| compound | space group | system | functional | remark | electron effective mass m* [m_0] | observed |
|---|---|---|---|---|---|---|
| In₃GaAl₂N₆ | #156 | +2.4% biaxial strain parallel to (112̄0) | vdW-DF-C09 | - | 0.09 | - |
| Na₂Zn₂CSe | #99 | - | RPBE+D3 | - | 0.13 | - |
| Ge₂Zr₃O₁₀ | #166 | P = 2 GPa | GGA-PBEsol | - | 1.17 | - |
| LaLuSc2O6 | P-3m1 | -0.5% biaxial strain in the (0001) plane | GGA-PBE | - | 0.96 | - |
| SnGe₂Si₃N₈ | #5 | -2% biaxial strain parallel to (001) | WC | - | 0.37 | - |
| KAu₃S₂ | #12 | +2.25% [001] uniaxial strain, lateral dimensions fixed | r²SCAN | - | 0.37 | - |
| In₃GaS₄ | #156 | - | PBE+D3(BJ) | - | 0.15 | - |
| PbZrO3 | Pnma | - | GGA-PBEsol | - | 0.38 | - |
| Sn₂InNbO₆ | #38 | - | GGA-PBE | - | 0.80 | - |
| HfNiSi | F-43m | - | PW91 | - | 0.64 | - |
| Ge₃Si₃N₈ | #159 | - | r²SCAN | - | 0.37 | - |
| GeBr₄ | #215 | - | LDA | doubtful | 0.34 | - |
| rutile SnO₂ | #136 | P = 8 GPa | LDA (VWN) | - | 0.19 | SnO2 (P42/mnm) at ambient pressure: electron mass = 0.3 m_e (density-of-states) |
| Ga2AlAs3 | Cm | - | GGA-PBEsol | - | 0.05 | - |
| KYTi₂O₆ | #38 | - | RPBE | - | 1.78 | - |
| Ba₃SrNb₂O₉ | #194 | P = 6 GPa | revPBE | - | 1.39 | - |